[DFT (PBEsol)] Ba12Al2Zn (I4/m, No. 87): density of states within about 0.4 eV of the Fermi level = 1.131 states/eV per atom, shear modulus (Hill average) = 8.22 GPa, Young's modulus (Hill average) = 20.05 GPa, elastic constant C11 = 17.40 GPa, elastic constant C12 = 8.80 GPa, elastic constant C13 = 6.67 GPa
[r2SCAN meta-GGA] MnWFeB2 (Cmmm, No. 65): net magnetic moment = 0.81 μB/atom
[SCAN+rVV10] SrMg5Se6 (C2/m, No. 12): mean electron effective mass = 0.39 m_e
[HSE06 hybrid DFT] TiIrAu, slab model of the (100) surface, thickness t ≈ 13 Å (ordered-cell indices), Ag substitution at the outermost Au sites: work function = 4.51 eV